{"formula": "pyrite-type copper disulfide", "xc": "derived from the RPA on formation and cohesion (on r2SCAN's orbitals)", "formation energy per S atom by the RPA [eV]": -0.25}
{"formula": "cubic CuIn5S8", "sg": "F-43m", "xc": "derived from the RPA on formation and cohesion (on r2SCAN's orbitals)", "formation energy per S atom by the RPA [eV]": -1.28}